Compound; System; Method; Remark; Result
decomposition AlH₃I* → AlH₂I* + H* over Al-terminated γ-TiAl(110); -; harmonic transition-state theory on optB88-vdW//rev-vdW-DF2; "the same calculation in rev-vdW-DF2 missed its lab check on barriers; a bond is so stretched that an adsorbate may be little more than its pieces"; "log10 of the forward rate constant in s⁻¹ (200 °C) 11.6; log10 of the forward rate constant in s⁻¹ (300 °C) 11.9; log10 of the forward rate constant in s⁻¹ (400 °C) 12.1; log10 of the backward rate constant in s⁻¹ (300 °C, per site at unit coverages) 9.8"
EtNH2 adsorbed on Ru(0001), with a quarter layer of O in hcp hollows (2×2); molecular adsorption, coverage 0.99 nm⁻²; vdW-DF2; not checked against measurements; adsorption energy (negative if bound) -1.34 eV
bare C54-phase TiSi₂(001); Mg atom (bonded to 7 C, and to 2 Si and Ti of the surface) of intact adsorbed MgCp2, surface coverage 0.64 nm⁻²; RPBE ΔSCF on r²SCAN+rVV10 geometries; "not checked against measurements; the thin slab distorts; the surface is metastable, as it has a lower form; partly dissociated, with a bond stretched by over 18%"; core-level Mg 2p3/2 binding-energy shift (relative to Mg bonded to 10 C in gaseous MgCp2, after adding the adsorbate-free surface's work function) -2.11 eV
a Si vacancy near the interface of Si4O5N2 on Si(001); 1.8 Å into the Si from interface 2, at a site bonded to 4 Si, Fermi level at the VBM of Si, against Si; HISS; "one site in one model; includes a wider rearrangement of the stack; not checked against measurements"; formation energy (charge 0) 3.68 eV
Si; interstitial Ir, charge 0, spin 1/2, about Cs symmetry, nucleus: Si with 4 Si at 2.35 to 2.36 Å, 8.12 Å from the atom with the most spin, mean of 2 alike; DD-PBE0 on HSE06 geometries; -; net spin on the atom (in its Voronoi cell) 0.011 electrons
reaction Zr(CH3NCH2)(N(CH3)2)3* → Zr(N(CH3)2)3* + CH3NCH2* on Si-terminated ZrSi2(021) (axes c < a < b); -; rev-vdW-DF2; this method missed its lab check; activation barrier from the adsorbed reactant 1.29 eV
elementary step Al(CH₃)Cl₂* + * → AlCl₂* + CH₃* on Mo(111); -; optB88-vdW//rev-vdW-DF2; the same calculation in rev-vdW-DF2 missed its lab check; "activation barrier from the adsorbed reactant 0.59 eV; energy of the transition state relative to the gas-phase reactant -2.83 eV"
bilayer 3R-WS₂ with stacking sequence AbA-BcB from bottom to top; biaxial strain of -2%, stacking sequence read from the bottom up, capital letters denote anions; r²SCAN+rVV10; not checked against measurements; "interlayer spacing between the facing atomic planes 3.162 Å; electrostatic potential step (vacuum above minus below) -46.9 mV; interlayer shear mode of rigid layers 16.1 cm-1; interlayer breathing mode of rigid layers 28.6 cm-1; splitting of the top two valence bands at K 52 meV; mean electrostatic potential at the upper layer's atoms minus the lower's -45.8 mV"
monoclinic HfO₂; complex of N replacing O and Al replacing Hf, net charge +2, at the O lattice position having 3 Hf atoms 2.04 to 2.14 Å away; r2SCAN meta-GGA; such values missed their lab check; "initial-state O 1s binding-energy shift from the perfect crystal (one atom 1.9 Å from the defect's centre, the lower in value of 2 sorts there) 1.92 eV; initial-state O 1s binding-energy shift from the perfect crystal (one atom 1.9 Å from the defect's centre, the higher in value of 2 sorts there) 2.26 eV; initial-state O 1s binding-energy shift from the perfect crystal (mean over 2 atoms 2.4 Å from the defect's centre) 0.33 eV; initial-state O 1s binding-energy shift from the perfect crystal (one atom 2.8 Å from the defect's centre, the lower in value of 2 sorts there) 0.37 eV; initial-state O 1s binding-energy shift from the perfect crystal (one atom 2.8 Å from the defect's centre, the higher in value of 2 sorts there) 0.48 eV; initial-state O 1s binding-energy shift from the perfect crystal (mean over 2 atoms 3.1 Å from the defect's centre) 0.53 eV"
amorphous Si4O5N2; reaction Si-O + HF → Si-F + H-O of one molecule with one Si-O bond, at the bond with the lowest transition state found; r²SCAN+rVV10; "barely checked against measurements; a learned potential made the glass; probably about 0.2 eV too low, to judge by coupled cluster on molecules"; activation barrier (from the molecule's lowest state beside the bond) 0.64 eV
bare amorphous InGaZnO₄ substrate; Cl atom (bonded to Si, and to Zn of the surface) of intact adsorbed SiH2Cl2, surface coverage 0.86 nm⁻²; r²SCAN ΔSCF on r²SCAN+rVV10 geometries; "its lab check passed, but had no case like this; one small patch, and a learned potential made the glass; at best metastable, as a reacted form is lower"; core-level Cl 2p3/2 binding energy (from the vacuum level of the adsorbate-free surface, calibrated to one measured line) 206.84 eV
the first intermediate in the aqueous cleavage of the Ge-O bond of Ge(OH)3-OGe(OH)3 (a cluster model of GeO2) by HCl; "3 further explicit waters, etchant at 1 mol/L, its parts already together, associative path; at this point: adduct"; B3LYP-D4/C-PCM; -; "Ge-O distance (bond to the leaving group) 1.872 Å; Ge-Cl distance (new bond) 2.447 Å; angle between the new bond and the bond to the leaving group 179 degrees"
first intermediate in the aqueous cleavage of the Si-Ge bond of SiH(OH)2-GeH3 (a cluster model of SiGe) by water; "3 further explicit waters, in pure water, associative path; at this point: adduct"; B3LYP-D4/C-PCM; -; Si-Ge distance (bond to the leaving group) 2.405 Å
alpha-cristobalite SiO₂ (101) surface, single silanol coverage 4.9 /nm²; "reaction O-Hf(NEtMe)3* + iPrOH → O-Hf(NEtMe)2(OiPr)* + HNEtMe (co-reactant's ligand exchange; following O-H* + Hf(NEtMe)4 → O-Hf(NEtMe)3* + HNEtMe; the grafted Hf is bonded to one O and one OH of the surface), surface cell area 1.63 nm²"; RPBE//r²SCAN+rVV10; "r2SCAN+rVV10 missed its lab check on barriers; the saddle covers only part of the step"; "activation barrier (from the adsorbed state) 0.58 eV; transition-state energy (relative to the separated reactants) 0.42 eV; reverse barrier (from the adsorbed products) 0.46 eV; overall barrier (largest rise from any state to a later one, desorption included) 0.58 eV"
non-crystalline Ga-Zn oxide of metal composition Ga:Zn = 2:1; "Ga atom (bonded to 4 O; 3.52 Å from the defect) at an O vacancy holding one H (charge +1; as H on metal; the missing O was bonded to 2 Ga and 1 Zn; nearest metals Ga at 1.8 Å, Zn at 2.0 Å, Ga at 2.5 Å, Zn at 3.1 Å and Ga at 3.3 Å)"; HSE06 on r²SCAN geometries; "such values missed their lab check; a learned potential made the glass"; quadrupole coupling C_Q of ⁷¹Ga 19.1 MHz
AlAs; complex of an As vacancy and an Al vacancy, charge -2, atom: Al with 4 As at 2.40 to 2.50 Å, 3.9 Å from the defect; r²SCAN ΔSCF; such values missed their lab check, which had only other elements; "core-level Al 2p binding-energy shift (relative to the perfect crystal) -0.84 eV; initial-state part of the Al 2p shift (relative to the perfect crystal) -0.82 eV; final-state (screening) part of the Al 2p shift (relative to the perfect crystal) -0.02 eV"